Calculated properties

Compound & Space group & Method & Result \\
\hline
PbC12N4H10Cl2 & P-1 & r2SCAN+rVV10 shifted to the HSE06 gap & refractive index at 589 nm (at 37° from a) 1.67; refractive index at 589 nm (at 36° from b) 1.94; refractive index at 589 nm (at 35° from c) 2.34 \\
BaLa3In2 & Pm & DFT-r2SCAN & log moment slope with log volume 0.97; hydrostatic bulk modulus 32.2 GPa \\
SnTaNbO6 & P-31c & DFT-r2SCAN & elastic constant (C11) 241 GPa; elastic constant (C12) 125 GPa; elastic constant (C13) 54.0 GPa; elastic constant (C33) 95.8 GPa; elastic constant (C44) 32.0 GPa; elastic constant (C15) 10.8 GPa \\
Cs2EuO12V4 & P4/mmm & DFT-r2SCAN & calculated band gap 0.0 eV \\